Computed values

According to DD-RSH-CAM, Ni in an interstitial position in beta-MoSi$_2$ has a shortest Ni–Si bond length, q = 0 of 2.03 Å.